{"compound": "ZnS", "space_group": "P6422", "method": "PBEsol", "ρ_calc [g/cm³]": 4.67, "energy relative to competing phases [meV atom⁻¹]": 163, "measured": "ZnS (wurtzite, P63mc): density 4088 kg/m³, or 4.088 g/cm³ (298 K)"}
{"compound": "La10Al2N5", "space_group": "P4/mmm", "method": "r²SCAN", "magnetic moment [μB per atom]": 0.00}